Computed values

Si(100)-2×1 passivated with one OH/H pair per dimer, OH aligned along one side of the row, after OH-to-F exchange at 0.8 nm⁻², recoil ejection of F from the surface, 1.18 nm² slab at 0 K, F launched along the outward normal from 0.59 Å below the top atom, 1 bond to substrate Si by r²SCAN molecular dynamics (remark: not checked against measurements) => outward kinetic energy of the emitted fluorine atom far from the surface, estimated for a recoil of 6.737 eV 0.15 eV, outward kinetic energy of the emitted fluorine atom far from the surface, estimated for a recoil of 8.47 eV 2.16 eV